Calculated properties

hybrid DFT (HSE06) gives CaSeO3 (space group Pnma) a calculated minimum direct energy gap of 5.84 eV.
Boltzmann equation in r2SCAN, with Zn's mass set to 54.9 predicts that ZrCuSiAs-type ZnLaAsO (space group P4/nmm) (temperature: 300, mass of: Zn, mass: 54.9) has a Tr(κ_ph)/3 at T = 300 K from the phonon Boltzmann equation at the r2SCAN level, with one atomic species assigned a different mass of 6.65 W/(m K), a largest principal value of the r2SCAN BTE lattice thermal conductivity tensor at 300 K with the mass of one element artificially altered of 8.28 W/(m K), a smallest principal component of the lattice thermal conductivity tensor at 300 K from the Boltzmann transport equation with r²SCAN and a modified mass for one element of 3.38 W/(m K), a lattice thermal conductivity anisotropy κ_max/κ_min at 300 K with one element's mass changed (BTE, r2SCAN) of 2.45, an isotopically pure average lattice thermal conductivity at 300 K (r2SCAN, BTE, one element's mass changed) of 6.69 W/(m K) and an average phonon linewidth-to-frequency ratio at 300 K from the r2SCAN Boltzmann transport equation with the mass of one element modified of 1.80 %.
DFT (r2SCAN) predicts that HoVO4 (space group I41/a) has a ρ_calc of 6.68 g cm⁻³ and a formation energy with respect to competing phases of 22 meV atom⁻¹.
Boltzmann equation in r2SCAN+rVV10, with Hg's mass set to 112.4 gives MgHgCd2Se4 (space group I-42m) (temperature: 300, mass of: Hg, mass: 112.4) a Tr(κ_ph)/3 at T = 300 K from the phonon Boltzmann equation at the r2SCAN level, with one atomic species assigned a different mass of 1.69 W/(m K), a largest principal value of the r2SCAN BTE lattice thermal conductivity tensor at 300 K with the mass of one element artificially altered of 1.71 W/(m K), a smallest principal component of the lattice thermal conductivity tensor at 300 K from the Boltzmann transport equation with r²SCAN and a modified mass for one element of 1.67 W/(m K), a lattice thermal conductivity anisotropy κ_max/κ_min at 300 K with one element's mass changed (BTE, r2SCAN) of 1.02, an isotopically pure average lattice thermal conductivity at 300 K (r2SCAN, BTE, one element's mass changed) of 1.70 W/(m K) and an average phonon linewidth-to-frequency ratio at 300 K from the r2SCAN Boltzmann transport equation with the mass of one element modified of 3.75 %.
DFT (r2SCAN) predicts that tilasite (CaMgAsO4F) has a r2SCAN phonon thermal conductivity in the a direction at 300 K from Boltzmann transport theory of 2.64 W/(m K), a κ_ph(300 K) parallel to b from the Peierls–Boltzmann equation at the r²SCAN level of 2.34 W/(m K), a lattice thermal conductivity κ_L in the c direction at 300 K from the phonon BTE with the r2SCAN functional of 2.22 W/(m K), a thermal-conductivity-weighted median phonon mean free path at 300 K from r2SCAN BTE calculations of 3.6 nm, an isotopically pure average lattice thermal conductivity at 300 K (r2SCAN, BTE) of 2.46 W/(m K) and a τ_4ph⁻¹/τ_tot⁻¹ for heat-carrying modes (r2SCAN-BTE, T = 300 K) of 16.5 %.
DD-RSH-CAM with spin-orbit coupling predicts that Zn2MgSe3 (space group Cc) has a calculated band-gap energy of 3.33 eV.
r2SCAN+U+V gives SnMnNa2S4 (space group P2/m) (element: Mn) an average linear-response Hubbard U (r2SCAN) of 5.43 eV and a mean extended Hubbard parameter V for metal–ligand pairs (r2SCAN, linear response) of 0.34 eV.
DFT (r2SCAN) gives W7Zr (space group P4/mmm) a calculated band-gap energy of 0.00 eV.